First-principles data

At the PBEsol level, Co2Pd (P-6m2) shows a formation enthalpy of 0.10 eV per atom.